Simulation summary

- CuCd₂GaS₄ [I-4]: MS2 computed direct band gap 0.787 eV